DFT results

When the orthorhombic Li₃Ta₈Os₃Ir₅Sn₅Ge₃ (010) surface (Pmm2, #25) is calculated with r²SCAN, the surface energy γ is 2.26 J m⁻².
We ran r²SCAN on the (010) surface of Si2AsH4 (Fddd) and found that its surface energy γ is 0.20 J m⁻².
We ran r²SCAN on the hexagonal Ta₂MoN₃ (224̄1) surface (P6̄2m, #189) and found that its surface energy γ is 2.51 J m⁻².
When the rhombohedral CaSiTe₃ (101̄4) surface (R3̄, #148) is calculated with r²SCAN+rVV10, the surface energy γ is 0.23 J m⁻².
We ran r²SCAN on the (110) surface of HfTa2N (P4/nmm) and found that its surface energy γ is 2.21 J m⁻².
When the orthorhombic SrY₄O₆ (001) surface (Cmcm, #63) is calculated with r²SCAN, the surface energy γ is 0.92 J m⁻².
When the hexagonal Ni₆GeP₂ (101̄1) surface (P6̄2c, #190) (no spin) is calculated with LDA, the surface energy γ is 1.57 J m⁻².
We ran r²SCAN on the (110) surface of ScIn7Ge7O24(CO4) (P1) and found that its surface energy γ is 1.03 J m⁻².
When the monoclinic Na₂Zn₃O₂Se₂ (001) surface (C2/c, #15) is calculated with r²SCAN, the surface energy γ is 0.44 J m⁻².
We ran r²SCAN+rVV10 on the tetragonal Ba₂O (101) surface (P4/nmm, #129) and found that its surface energy γ is 0.36 J m⁻².
We ran r²SCAN+rVV10 on the (20-1) surface of Sb3Te2S2 (C2/m) (remark: perhaps lowered by a distortion) and found that its surface energy γ is 0.19 J m⁻².
When the (001) surface of Mn4SiB4 (Immm) is calculated with r²SCAN, the surface energy γ is 1.30 J m⁻².